Computed values

According to rev-vdW-DF2, Al(CH3CH(CH2)CH3)(Me-amd) adsorbed on Al-terminated θ-CuAl2(001) (Me-amd: N,N'-dimethylacetamidinate) has a longest Al-N bond length in the adsorbate of 1.99 Å and a longest C-N bond length in the adsorbate of 1.53 Å.